Within r²SCAN ΔSCF, substitutional zinc on the copper site (Zn_Cu) in Cu2O (Pn-3m, cubic) (charge -1, atom: Cu with 2 O at 1.89 Å and 1 Zn at 2.48 Å, 2.5 Å from the defect) (remark: such values missed their lab check, which had only other elements; less sure, as charge may have moved towards the hole) is found to have a Cu 2p XPS chemical shift relative to the defect-free host of -0.99 eV and a final-state term of the Cu 2p CLS (referenced to the defect-free bulk) of -0.42 eV. Si on Hf's site next to interstitial Cu in monoclinic HfO2 (P21/c) (charge -1, atom: Cu with 5 O at 2.04 to 2.42 Å, 1 Si at 2.16 Å and 3 Hf at 2.73 to 2.80 Å, part of the defect) was studied in PBEsol ΔSCF on r²SCAN geometries (remark: such values missed their lab check, which had only other elements), where its Cu 2p XPS chemical shift vs. Cu on the Hf site (q = -3) equals 1.61 eV.